Calculated properties

When Li₈SrCaB₄O₁₂ (space group P2/m) is calculated with GGA-PBE, the average distance from Ca to its 6 nearest neighbors is 2.390 Å and the average distance from Sr to its 6 nearest neighbors is 2.494 Å.